crystal	system	theory	remark	result
P-for-Ta substitution in amorphous TaN	avg. over sites	PBEsol on r2SCAN geometries	not checked against measurements; a learned potential made the glass; some hops don't start from their lowest state; sites were chosen for an easy hop of the host's atom	barrier to hop into a neighbouring Ta vacancy 0.49 eV
Ir(111) surface, no adsorbates or surface termination groups	reaction OH* → O* + H* (ligand's decomposition on a metal; following H2O → OH* + H), cell cross-section 1.02 nm² parallel to the surface	r2SCAN+rVV10	-	Bader charge of the reacting O atom at the transition state -0.79 e; Bader charge of the reacting H atom at the transition state 0.21 e